DFT results

r²SCAN+rVV10 predicts that the reaction HfCl4 → HfCl3* + Cl* at a full inhibitor layer of 1-octanethiol (bound by OctSH → C8H17S* + ½ H2; 6.1 per nm²) on pristine W(110) (1.48 nm² cell) (remark: not checked against measurements; a higher saddle may lie on the way; an unconfirmed saddle) has an ETS relative to the separated reactants of 2.62 eV, an energy barrier with respect to the adsorbed state of 2.90 eV and a shift of the transition-state energy by the inhibitor, inhibited less uninhibited surface, each at its best site of 5.64 eV. optB88-vdW//r²SCAN+rVV10 gives the reaction Ni(dmap)2 → Ni(dmap)* + dmap* (Ni(dmap)2 = bis(1-dimethylamino-2-propoxo)nickel) on bare Ru(0001) (1.57 nm² cell) (remark: not checked against measurements) a reaction energy with the products still adsorbed and the surface annealed, referenced to the separated reactants of -3.61 eV. ωB97M-V//r²SCAN+rVV10 predicts that the reaction O-[C3H9Si]* + AlHMe2 → O-AlHMe* + [C3H9Si]Me (AlHMe2 = hydridodimethylaluminium) at a full inhibitor layer of (dimethylamino)trimethylsilane (bound by SiMe3(NMe2) + H* → SiC3H9* + C2H7N; 2.8 per nm²) on amorphous SiO2 with 4.1 OH per 100 Å² of surface (1.45 nm² cell) (remark: not checked against measurements; one patch of a glass that a learned potential made; the slab has a lower form) has an ETS relative to the separated reactants of 0.52 eV, an energy barrier with respect to the adsorbed state of 1.44 eV, a reaction energy with the products still adsorbed, referenced to the separated reactants of -0.71 eV and an E(separated products) − E(separated reactants) of -1.09 eV. optB88-vdW//r²SCAN+rVV10 gives GaCl3 adsorbed on a full inhibitor layer of aniline (bound by aniline → C6H6N* + ½ H2; 4.5 per nm²) on pristine TiN(100) (1.78 nm² cell) (remark: not checked against measurements; its electronic state is in doubt) a molecular ΔE_ads (negative for binding) of -0.94 eV.